Compound; Space group; Method; D_calc [g/cm³]; Energy relative to the most stable decomposition products [meV per atom]; Cohesion energy [eV per atom]; Density of states at the Fermi energy [per eV per atom]
InPt2Ba2; C2/c; r2SCAN; 9.37; 5; 4.41; 0.30